Computed values

According to r²SCAN, the neutral point defect O_i in Mo3Ta2W3 (Pmm2, no. 25) (supercell size: 32 atoms) has a largest displacement magnitude among host-lattice atoms of 0.326 angstrom. According to MS1, the (001) surface of WPd4 (I4/m) (9.6 Å film) has a DOS near EF (about ±0.2 eV) of 0.837 states/eV per atom. According to TM, a (100)-oriented Au2BaGaGe surface (P4/nmm, no. 129) (9.2 Å thin film) has a work function Φ of 3.63 eV. At the HSE level, a (110)-oriented CaS3Sn2 surface (I4/mmm, no. 139) (5.7 Å thin film) shows a computed smallest direct gap of 2.342 eV. According to GGA-PBEsol, Br substituting for S in Sc3Te2S2 (P-1) (1 in 10) has a DOS near EF (about ±0.4 eV) of 0.360 states/eV per atom. According to GAM, O substituting for P in BaCu2P4 (Fddd) (1 in 24) has a DOS near EF (about ±0.4 eV) of 0.169 states/eV per atom. According to r²SCAN, the point defect Sb_Pt in fluorite-type PtSn2 (Fm-3m, no. 225) (site fraction 1/8) has an a-axis length of 6.586 angstrom, an average of the 8 shortest interatomic distances from the doping site of 3.042 angstrom and a relative change in volume per atom of 4.756 %. According to BLYP, GaMoTa2Zn (Pmc21, no. 26) (remark: doubtful: it includes the strain energy of another functional's geometry) has a ΔEf of 0.03 eV per atom. According to revTPSS, the neutral point defect Vac_Rh in Ca2IrRh3 (R-3m, no. 166) (supercell size: 24 atoms) (remark: doubtful: the average over energy may be far from the value at the Fermi level itself, and can even change the other way) has a DOS near EF (about ±0.4 eV) of 0.940 states/eV per atom. According to HSE, a (11-20)-oriented NiS2Te surface (R-3m, no. 166) (6.8 Å thin film) has a computed band-gap energy of 0.00 eV. At the GGA-PBEsol level, a (110)-oriented N5Sc4Ti surface (I4/mmm, no. 139) (4.4 Å thin film) shows a work function Φ of 2.22 eV. At the rev-vdW-DF2 level, NbAu4 (I4/mmm) (remark: doubtful: it includes the strain energy of another functional's geometry) shows a ΔEf of -0.11 eV per atom. At the HSE level, BiBrCa4Te2 (I4/mmm, no. 139) shows a computed largest eigenvalue gap in the neighborhood of the Fermi level of 1.852 eV and a computed energy of the lowest unoccupied state relative to the highest occupied state of 1.852 eV. According to HSE12, a (100)-oriented AsCrTe surface (Pca21, no. 29) (6.3 Å thin film) has a computed band-gap energy of 0.91 eV. According to r²SCAN+SOC, the point defect Si_C in CHf2Mg (R3m, no. 160) (site fraction 1/7) has a DOS near EF (about ±0.4 eV) of 0.575 states/eV per atom. At the HSE level, Al substituting for Ni (site 3 of 3) in NbNi7 (P-6m2) (1 in 21) shows a substitution energy E_sub of -1.60 eV.